Simulation summary

thallium trichlorostannate (R3c, No. 161), bismuth on the tin site (BiSn), 1/6 substitution by HSE (remark: doubtful) → net μ_spin per cell 1 Bohr magnetons